Simulation summary

When the Y–La complex (Y_Hf–La_Zr) in ordered Hf0.5Zr0.5O2 [Pc, #7] (polar orthorhombic phase, Hf and Zr in alternate (001) planes, charge -1, spin 1/2, about C1 symmetry, nucleus: La with 8 O at 2.27 to 2.84 Å, part of the defect, 2.33 Å from the atom with the most spin) is calculated with DD-PBE0 on HSE06 geometries (remark: this charge is never the stable one; the isotropic part lacks core polarization), the isotropic ¹³⁹La hyperfine coupling a is 100 MHz and the axial ¹³⁹La hyperfine coupling b (A∥ = a + 2b) is 49.6 MHz.
We ran r2SCAN ΔSCF on r2SCAN+rVV10 geometries on a C atom (bonded to 2 O and C, and to O of the surface) of intact adsorbed EtCOOH on pristine (-111) facet of m-ZrO2 (coverage 0.75 per nm²) (remark: not checked against measurements; at best metastable, as a reacted form is lower; a bond of the surface opens) and found that its core-level C 1s binding-energy shift (relative to C bonded to 2 O and C in gaseous EtCOOH) is -0.90 eV, its initial-state part of the C 1s shift (relative to C bonded to 2 O and C in gaseous EtCOOH) is 1.18 eV and its final-state (screening) part of the C 1s shift (relative to C bonded to 2 O and C in gaseous EtCOOH) is -2.08 eV.
We ran hybrid DFT (HSE06) on the Mg–Li complex (Mg_Al–Li_Al) in AlN (charge -1, spin 1, about Cs symmetry, nucleus: Al with 4 N at 1.84 to 1.90 Å, 3.87 Å from the atom with the most spin, mean of 2 alike) (remark: the isotropic part lacks core polarization) and found that its principal ²⁷Al hyperfine value (smallest in size) is -12.2 MHz, its principal ²⁷Al hyperfine value (middle in size) is -13.7 MHz and its principal ²⁷Al hyperfine value (largest in size) is -14.1 MHz.
We ran r2SCAN on HSE06 geometries on Pt replacing Si (Pt_Si) in 3C-CSi (3C polytype, charge 0, spin 1, about Cs symmetry, nucleus: Pt with 4 C at 2.04 to 2.05 Å, part of the defect and with the most spin) (remark: the ground state is unsure) and found that its net spin on the atom (in its Voronoi cell) is 0.546 electrons.
When the aqueous cleavage of the Sn-O bond of Sn(CH3)(OH)2-OSn(OH)2CH3 (a cluster model of a tin-oxo resist) by HF2⁻ with NH4⁺ (3 further explicit waters, etchant at 1 mol/L, its parts already together, a path on which the metal first binds the new group) is calculated with ωB97M-V/SMD//B3LYP-D4 (remark: this method missed its lab check; includes the metal's uptake of water; the metal may hold too few waters; forms with a further bridge, which can be much lower, were left out), the Gibbs energy of the reactant complex relative to the separated reactants (25 °C) is -21.5 kJ/mol, the Gibbs energy of the first transition state relative to the separated reactants (Sn-F forms, 25 °C) is -0.2 kJ/mol, the Gibbs energy of the second transition state relative to the separated reactants (Sn-F forms, 25 °C) is -21.3 kJ/mol, the Gibbs energy of the second intermediate relative to the separated reactants (with the bond whole and a new group other than water on the metal, 25 °C) is -59.1 kJ/mol and the Gibbs energy of the third transition state relative to the separated reactants (2 H transfers, 25 °C) is -31.8 kJ/mol.
When a surface Ti atom (bonded to 5 N, and to S of the adsorbate; level with the adsorbate-free surface's top heavy atom) beside intact adsorbed COS on clean TiN(100) (coverage 0.86 per nm²) is calculated with RPBE ΔSCF on r2SCAN+rVV10 geometries (remark: its lab check passed, but had no case like this; its calibration, in a metal, may not carry over), the core-level Ti 2p3/2 binding energy (from the Fermi level, calibrated to one measured line) is 454.83 eV.
When the Pt(CH3)Cl(CO)2···In(CH3)2Cl product complex formed by gas-phase ligand exchange between PtCl2(CO)2 and In(CH3)3 (singlet) is calculated with PBE0-D3(BJ)//ωB97X-D3(BJ) (remark: not checked against measurements), the enthalpy at 298 K relative to the separated reactants is -159.2 kJ/mol.
We ran DFT (r2SCAN) on MoSi2 [P6222] (C40 structure, in shear on (11-21) along [1-100], other stresses relaxed) (remark: this method missed its lab check; treated as a metal, though r2SCAN gives it a small gap) and found that its ideal shear strength (first peak of the true stress) is 24.4 GPa and its ratio of the ideal strength to the shear modulus is 0.135.
We ran DFT-PBEsol on Sb substituting for Si at the coincidence interface of tetragonal MoSi2(110) with Ti(0001) (one solute atom per 0.71 nm², matched at 4:9 surface cells, rotated by 0.1°, Ti strained by 2.8% and 2.5%) (remark: the same calculation in r2SCAN missed its lab check; an idealized interface, with no sites tried inside the Ti; a lower structure may exist; a lower, rearranged form isn't counted; the conductor would break within itself first) and found that its Rice-Wang change in the work of separation per solute atom (negative if embrittling) (solute on the Ti fracture surface) is -1.43 eV.
When Ge on Ga's site near the interface of amorphous Al2O3 on amorphous InGa3Zn2O8 (0.6 Å into the amorphous InGa3Zn2O8 from interface 1, at a site bonded to 4 O) is calculated with hybrid DFT (HSE06) (remark: one site in one model; one charge is only metastable; this method missed its lab check), the transition level above valence band of amorphous InGa3Zn2O8 (+1/0) is 4.16 eV, the transition level below conduction band of amorphous InGa3Zn2O8 (+1/0) is -1.30 eV, the transition level above valence band of amorphous Al2O3 (+1/0) is 3.91 eV and the transition level below conduction band of amorphous Al2O3 (+1/0) is 1.53 eV.
We ran HSE06 on r2SCAN geometries on an O atom (bonded to 2 In and 1 Ga; 3.44 Å from the defect) at an O vacancy holding two H (charge +2; as one H on metal and a hydroxyl; the missing O was bonded to 3 Ga; nearest metals Ga at 1.8 Å, Ga at 2.1 Å, Ga at 2.1 Å, Ga at 3.1 Å and Ga at 3.6 Å) in amorphous In-Ga mixed oxide with a molar In-to-Ga ratio of 1:5 (remark: such values missed their lab check; a learned potential made the glass) and found that its quadrupole coupling C_Q of ¹⁷O is 5.89 MHz.
We ran DFT (r2SCAN) on HfO2:Sn (Pca2₁, Sn on 6.25% of cation sites) ((111) film at +2% biaxial strain, one quasi-random Hf30Sn2O64 cell, uniform polarization reversal with oxygen crossing the cation planes, through Pbcm) (remark: not checked against measurements) and found that its switching barrier is 203.6 meV per formula unit, its energy of the reversed state relative to the start, with the dopants left in place is 5.6 meV per formula unit and its spontaneous polarization (half the charge switched along c) is 76.6 μC/cm².
We ran CCSD(T)//ωB97X-D3(BJ) on the ScBr2 + CH3Br abstraction channel of the gas-phase ScBr3 + CH3 reaction (remark: the same calculation in ωB97M-V missed its lab check on transition metals' reaction enthalpies) and found that its reaction enthalpy at 298 K is 154.4 kJ/mol.
When gaseous SnO (name: tin monoxide) is calculated with G0W0@ωB97X-D3(BJ)//ωB97X-D3(BJ) (remark: not checked against measurements), the binding energy of occupied level 2 (counted from the highest, with levels of like energy grouped) is 10.0 eV, the binding energy of occupied level 3 (counted from the highest, with levels of like energy grouped) is 14.2 eV and the binding energy of occupied level 4 (counted from the highest, with levels of like energy grouped) is 26.4 eV.
When In–As bond cleavage in In(OH)2(H2O)-AsH2 (a cluster model of InAs) by OH⁻ in aqueous solution (2 further explicit waters, etchant at 1 mol/L, hydrolysis) is calculated with ωB97M-V/C-PCM//B3LYP-D4 (remark: this method missed its lab check; includes the metal's uptake of water; the metal may hold too few waters), the Gibbs energy of the reactant complex relative to the separated reactants (25 °C) is -73.6 kJ/mol, the Gibbs energy of the intermediate relative to the separated reactants (with the bond broken and no new group other than water on the metal, 25 °C) is 25.3 kJ/mol, the Gibbs energy of the second transition state relative to the separated reactants (H transfer, 25 °C) is 36.4 kJ/mol and the Gibbs energy of the product complex relative to the separated reactants (25 °C) is -9.3 kJ/mol.
We ran ωB97M-V//ωB97X-D3(BJ) on the gas-phase protolysis Ti(N(CH3)2)4 + (CH3)3CNH2 → Ti((CH3)3CNH)(N(CH3)2)3 + HN(CH3)2 (remark: this method missed its lab check on activation energies) and found that its activation enthalpy at 298 K (from separated reactants, singlet path) is 46.9 kJ/mol.
We ran hybrid DFT (HSE06) on Re replacing Zn (Re_Zn) in OZn (in its lowest form at each charge) (remark: not checked against measurements) and found that its change in formation energy at a hydrostatic volume change of -1.5% (charge +3, Fermi level at the valence band top) is 241 meV, its change in formation energy at a hydrostatic volume change of +1.5% (charge +3, Fermi level at the valence band top) is -241 meV, its change in formation energy at -2% biaxial strain in the (001) plane (charge +3, Fermi level at the valence band top) is 502 meV, its change in formation energy at +2% biaxial strain in the (001) plane (charge +3, Fermi level at the valence band top) is -554 meV, its change in formation energy at -1% strain under uniaxial stress along [100] in the most favourable orientation (charge +3, Fermi level at the valence band top) is 123 meV and its change in formation energy at +1% strain under uniaxial stress along [100] in the most favourable orientation (charge +3, Fermi level at the valence band top) is -27 meV.
When the reaction ZrH3* + F* → ZrH3F(g) at the added Zr atom (originally bonded to 6 F) on β-ZrF4(100) bearing one additional ZrF4 unit (1.54 nm² cell) is calculated with RPBE//r2SCAN+rVV10 (remark: not checked against measurements), the desorption energy of the etch product is 0.70 eV.
When the O atom (of those within 4 Å) whose 1s level changes most at an O vacancy holding one H (charge -1; with two electrons trapped on metals) in amorphous In-Ga mixed oxide with a molar In-to-Ga ratio of 2:1 is calculated with HSE06 on r2SCAN geometries (remark: such values missed their lab check; a learned potential made the glass; most sites may ionize in a larger cell; some sites aren't minima in HSE06; some sites include a lasting rearrangement of the glass; most sites are probably less stable than at charge +1), the size of the quadrupole coupling C_Q of ¹⁷O (mean over the 5 sites where it's bonded to 3 In and 1 Ga) is 2.79 MHz and the size of the quadrupole coupling C_Q of ¹⁷O (mean over the 5 sites where it's bonded to 1 In and 2 Ga) is 5.34 MHz.
We ran self-consistent HSE06 on r2SCAN+rVV10 geometries on a short-circuited Cr(001)/BaTiO3(001)/Cr(001) capacitor with a tetragonal P4mm film (17 cation planes thick, ending in TiO2, bcc Cr strained to fit the film, abrupt single-domain model) (remark: the same calculation in HSE06 missed its lab check; sensitive to spin; carriers spilled into the film in r2SCAN+rVV10, so barriers and fields reflect a pinned band edge, not the interface; a hybrid is unreliable in the metal) and found that its electron barrier (interface that the polarization points away from) is 0.88 eV, its electron barrier (interface that the polarization points toward) is 0.12 eV, its hole barrier (interface that the polarization points away from) is 2.44 eV and its hole barrier (interface that the polarization points toward) is 3.20 eV.
We ran PBEsol ΔSCF on r2SCAN+rVV10 geometries on a surface Hf atom (bonded to 6 O, and to N of the adsorbate; 3.1 Å below the adsorbate-free surface's top heavy atom) beside the adsorbed product of the step O-H* + O-Hf(NMe2)3* → (O)2Hf(NMe2)2* + HNMe2 (earlier: Hf(NMe2)4 binds at O-H and loses NMe2 as HNMe2) on amorphous HfO2 with 6.7 OH groups/nm² (coverage 0.84 per nm²) (remark: its lab check passed, but had no case like this; one small patch, and a learned potential made the glass; the product may have lower forms; less sure for a transition metal in a compound) and found that its core-level Hf 4f7/2 binding-energy shift (relative to the substrate's own line) is 0.11 eV.
When single-layer CuSbP2S6 with the CuInP2S6 structure (relaxed from a polar start, dipole pointing up) is calculated with HSE06 on r2SCAN+rVV10 geometries (remark: not checked against measurements; another form is lower than the polar one), the valence band maximum relative to the vacuum above (at 0.53 of the way from Γ to M) is -6.143 eV and the conduction band minimum relative to the vacuum above (at K) is -3.633 eV.
We ran rev-vdW-DF2 on the reaction Ni(dmap)2* → Ni(CH3N(CH3)CH2C(CH3)O)(dmap)* + H* on Ni/Si-terminated NiSi(111) precovered with 5.2 Cl per nm² (1.54 nm² cell, dmap: 1-dimethylamino-2-propoxide) (remark: this method missed its lab check on clean surfaces' barriers; the layer rearranges into a higher form than its reference, and a lower one may exist; the search may have missed a lower arrangement of the layer; it binds differently on the clean surface) and found that its energy of the transition state less that on the clean surface, both relative to the gas is 1.66 eV.
We ran r2SCAN on HSE06 geometries on the N–Ge complex (N_O–Ge_Al) in α-Al2O3 (charge -1, spin 1/2, about C1 symmetry, nucleus: O with 3 Al at 1.79 to 1.91 Å, 2.39 Å from the atom with the most spin) (remark: this charge is never the stable one; in a test radical the isotropic part was over 25% off the all-electron value) and found that its isotropic ¹⁷O hyperfine coupling a is -88.2 MHz and its axial ¹⁷O hyperfine coupling b (A∥ = a + 2b) is -14.5 MHz.
When a wurtzite Al0.67Sc0.33N(0001) capacitor with short-circuited Mo(110) electrodes (8 cation planes thick, ordered alloy with zigzag chains of the rarer cation, bcc Mo strained to fit the film, abrupt single-domain model, polarized from bottom to top, with one N moved from the film's outermost layer into the electrode at the bottom interface, one per 83 Å², neutral cell) is calculated with r2SCAN+rVV10 (remark: not checked against measurements; includes a change in the film far from the defect; includes a slide or shear of the stack), the energy to move that N into the electrode is 1.60 eV.
When WNi4 [I4/m] is calculated with RPBE + Boltzmann transport (remark: the same calculation in r2SCAN missed its lab check), the phonon-limited resistivity at 295 K (along a) is 35.7 μΩ cm, the phonon-limited resistivity at 295 K (along c) is 21.2 μΩ cm and the phonon-limited resistivity at 295 K (averaged over directions) is 29.1 μΩ cm.
We ran optB88-vdW//rev-vdW-DF2 on the reaction SiH3CH3* → CH3* + SiH3* on Si-terminated PtSi(011) (axes b < a < c) precovered with 15.8 Si per nm² (1.58 nm² cell) (remark: the same calculation in rev-vdW-DF2 missed its lab check on clean surfaces' barriers; the search may have missed a lower arrangement of the layer) and found that its activation barrier from the adsorbed reactant is 1.85 eV and its energy of the transition state relative to the gas-phase reactant is 1.43 eV.
We ran HSE06 on r2SCAN geometries on an In atom (with a share of the trapped electrons; neighbours O at 2.09, 2.38, 2.38, 2.39 and 2.48 Å; nearest metal Zn at 2.75 Å; 2.98 Å from the defect) at interstitial H (charge -1; as a hydroxyl; nearest metals Zn at 2.4 Å, Zn at 2.5 Å, Zn at 2.8 Å, Zn at 2.8 Å and Zn at 2.8 Å) in amorphous In-Zn oxide (In:Zn = 1:1) (remark: such values missed their lab check, which had only other elements; a learned potential made the glass; it may ionize in a larger cell; metals trap two of the electrons, and in HSE06 such forms are almost never as stable as charge +1) and found that its quadrupole coupling C_Q of ¹¹⁵In is -382 MHz and its field-gradient asymmetry η is 0.04.
We ran rev-vdW-DF2 on single Pb atom on freestanding monolayer 1H-TaS2 with an O_S substitutional defect in the upper face (where it lands from above) (remark: the same calculation in r2SCAN+rVV10 missed its lab check) and found that its height above the sheet's mid-plane is 3.09 Å.
When the gas-phase protolysis Ru(CH2CHCH2)2(cod) + HI → Ru(CH2CHCH2)(cod)I + CH3CHCH2 (cod: 1,5-cyclooctadiene) is calculated with transition-state theory with Eckart tunneling on r2SCAN-D4//ωB97X-D3(BJ) (remark: the same calculation in ωB97M-V missed its lab check on rates), the log10 of the rate constant in cm³ molecule⁻¹ s⁻¹ (100 °C, high-pressure limit) is -17.6, the log10 of the rate constant in cm³ molecule⁻¹ s⁻¹ (200 °C, high-pressure limit) is -16.8, the log10 of the rate constant in cm³ molecule⁻¹ s⁻¹ (300 °C, high-pressure limit) is -16.3 and the log10 of the rate constant in cm³ molecule⁻¹ s⁻¹ (400 °C, high-pressure limit) is -15.9.
When Rh(cyclo[CCHCHCHCH]) adsorbed on Al/Rh-terminated RhAl(110) precovered with 2.0 Al(CH3) per nm² (1.01 nm² cell) is calculated with optB88-vdW//rev-vdW-DF2 (remark: the same calculation in rev-vdW-DF2 missed its lab check on clean surfaces; an adsorbed state may be short-lived), the formation energy (against Rh(s), CH4(g) and H2(g)) is 5.16 eV and the change in adsorption energy from the clean surface (positive if weaker) is -1.12 eV.
When an O atom (of a hydroxyl; neighbours Ga at 1.85 Å (which has 4 O), Zn at 2.13 Å (5 O); H at 0.981 Å; 0.98 Å from the defect) at interstitial H (charge -1; as a hydroxyl; nearest metals Ga at 2.3 Å, Ga at 2.5 Å, Ga at 2.6 Å, Zn at 2.7 Å and Ga at 2.9 Å) in amorphous Ga-Zn mixed oxide with a molar Ga-to-Zn ratio of 5:1 is calculated with HSE06 ΔSCF on r2SCAN geometries (remark: a learned potential made the glass; metals trap two of the electrons; without the cell's charged background, about 0.2 eV higher per unit of positive charge), the core-level O 1s binding-energy shift (relative to its element's mean in the defect-free film) is 0.71 eV.